According to HSE06, neutral antisite Ge on the Se sublattice (next to 2 Ge and 1 Sn) in monoclinic ordered Sn₀.₅Ge₀.₅Se (P2₁/c) (32-atom cell, μ_i = μ_i(pure element)) (remark: doubtful: it includes the strain energy of another functional's geometry) has a defect formation energy of 2.4 eV. At the LDA level, a neutral Mo monovacancy in cubic Mo₃Ni (Pm3̄n) (32-site supercell, μ_Mo at the Mo-rich limit) (remark: doubtful: it includes the strain energy of another functional's geometry) shows a defect formation energy of 3.2 eV. At the PBEsol level, a neutral Au monovacancy in orthorhombic AuAg₅In₂ (Pbam) (32-atom cell, μ_i = μ_i(pure element)) shows a defect formation energy of 0.8 eV. According to HSE06, a neutral Ir monovacancy (site 3 of 3) in orthorhombic WIr₂Rh (Amm2) (32-atom cell, μ_i = μ_i(pure element)) (remark: doubtful: it includes the strain energy of another functional's geometry) has a defect formation energy of 3.0 eV. At the r2SCAN level, neutral antisite Sb on the As sublattice (site 3 of 5) in monoclinic ordered Ga₀.₂₅Al₀.₇₅As₀.₆₂₅Sb₀.₃₇₅ (Cm) (48-atom cell, μ_i = μ_i(pure element)) shows a defect formation energy of 0.7 eV. According to PBEsol, a neutral native Sn interstitial in tetragonal MgRu₂Sn₂ (P4/mbm) (30-atom cell, μ_i = μ_i(pure element)) has a defect formation energy of 3.5 eV. At the PET-OMAD-S (machine-learned potential) level, a neutral Pt-on-Ru antisite in RuPt4Pd (P4/mmm) (54-atom cell, from the pure elements) shows a defect formation energy of 0.0 eV. According to PBEsol, a neutral In monovacancy (site 1 of 5) in monoclinic ordered In₀.₆₂₅Ga₀.₁₂₅Al₀.₂₅As (Pm) (32-atom cell, μ_i = μ_i(pure element)) (remark: doubtful) has a defect formation energy of 3.1 eV. According to LDA, a neutral Si monovacancy (next to 1 Ge and 3 Sn) in monoclinic Sn₃Ge₄Si₅ (Cm) (24-atom cell, μ_i = μ_i(pure element)) (remark: doubtful: it includes the strain energy of another functional's geometry) has a defect formation energy of 1.1 eV. According to MS-PBEl, a neutral H interstitial defect in orthorhombic ordered In₀.₁₂₅Ga₀.₆₂₅Al₀.₂₅N (C222) (32-atom cell, μ_i = μ_i(pure element)) (remark: doubtful: it includes the strain energy of another functional's geometry) has a defect formation energy of 2.9 eV. According to PET-OMat-S (machine-learned potential), a neutral Ga monovacancy in monoclinic ordered Sc₀.₅Ga₀.₅N (C2/m) (32-atom cell, μ_i = μ_i(pure element)) has a defect formation energy of 4.5 eV. According to HSE06, neutral antisite Mo on the Ir sublattice (site 2 of 2) in hexagonal VMoIr₆ (P6̄m2) (24-atom cell, μ_i = μ_i(pure element)) (remark: doubtful: it includes the strain energy of another functional's geometry) has a defect formation energy of 0.4 eV. At the HSE06 level, a neutral N interstitial in Sc2Cu2Bi (P4/mbm) (30-atom cell, from the pure elements) (remark: doubtful: it includes the strain energy of another functional's geometry) shows a defect formation energy of -1.6 eV. According to r2SCAN, a neutral O vacancy (3-fold site) in SrFeO2Cl (C2/m) (30-atom cell, from the pure elements) (remark: not the ground state) has a defect formation energy of 3.5 eV. At the PBEsol level, a neutral Zn vacancy (next to 4 Zn and 4 Zr) in ZrAuZn2 (F-43m) (32-atom cell, from the pure elements) shows a defect formation energy of 0.1 eV. At the r2SCAN level, a neutral C monovacancy (next to 1 Ge and 3 Sn) in trigonal ordered Sn₀.₅Ge₁.₅C (P3m1) (24-atom cell, μ_i = μ_i(pure element)) shows a defect formation energy of -0.3 eV. At the PBEsol level, a neutral Zr monovacancy in hexagonal ZrAgCu (P6̄m2) (36-atom cell, μ_i = μ_i(pure element)) shows a defect formation energy of 2.6 eV. At the r2SCAN level, a neutral Ru monovacancy in tetragonal Cs₂RuCl₅Br (I4mm) (36-atom cell, μ_i = μ_i(pure element)) shows a defect formation energy of 4.1 eV. At the SG4 level, a neutral Mo monovacancy (site 4 of 5) in monoclinic TaMo₁₀ (C2/m) (33-site supercell, μ_Ta at the Ta-rich limit) (remark: doubtful: it includes the strain energy of another functional's geometry) shows a defect formation energy of 3.7 eV. According to optB88-vdW, a neutral Hg monovacancy (next to 3 S and 1 Se) in trigonal ordered HgS₀.₅Se₀.₅ (P3m1) (36-atom cell, μ_i = μ_i(pure element)) (remark: doubtful: it includes the strain energy of another functional's geometry) has a defect formation energy of 1.6 eV. According to optPBE-vdW, a neutral N interstitial defect in orthorhombic Ta₅V₅Si₆ (Amm2) (32-atom cell, μ_i = μ_i(pure element)) (remark: doubtful: it includes the strain energy of another functional's geometry) has a defect formation energy of -3.3 eV. At the PET-MAD-S 1.6 (machine-learned potential) level, a neutral Pd monovacancy in trigonal La₂Pd₆Zn (P3̄m1) (27-atom cell, μ_i = μ_i(pure element)) shows a defect formation energy of 1.4 eV. According to rMS-RPBEl, a neutral Sn monovacancy in trigonal Sr₂Zn₆Sn₃ (P31m) (33-atom cell, μ_i = μ_i(pure element)) (remark: doubtful: it includes the strain energy of another functional's geometry) has a defect formation energy of 0.8 eV. According to PBEsol, a neutral native Ta interstitial in monoclinic RbTaP₂O₈ (C2/m) (36-atom cell, μ_i = μ_i(pure element)) has a defect formation energy of 4.8 eV.